SnSi3 in P3m1, Ge substituting for Si (site 3 of 9), 1 in 27
functional: PET-MAD-S 1.6 (machine-learned potential)
energy of substitution: -0.12 eV

tetragonal Ni4Pd4Rh(110) in I4/mmm, No. 139, 22.4 Å thick film
functional: PBEsol
average nearest-neighbor distance: 2.555 angstrom
film thickness t from the outermost nuclear positions: 20.50 angstrom
shortest nearest-neighbor distance: 2.455 angstrom

hexagonal CuNiSiSr(11-20) in P-6m2, No. 187, 4.0 Å thick film
functional: r²SCAN
average nearest-neighbor distance: 2.438 angstrom
film thickness t from the outermost nuclear positions: 2.489 angstrom
shortest nearest-neighbor distance: 2.190 angstrom

tetragonal Ca6HfS2Se6 in I4/mmm, No. 139
functional: PBEsol
formation energy per atom: -1.93 eV/atom